Simulation summary

Compound	Space group	Method	Remark	Formation energy [eV per atom]
Co3CrV4	P4/mmm	PET-OMat-S (machine-learned potential)	-	-0.1
GaAlAg6Mg8	I4/mmm	r2SCAN+SOC	doubtful: it includes the strain energy of another functional's geometry	-0.2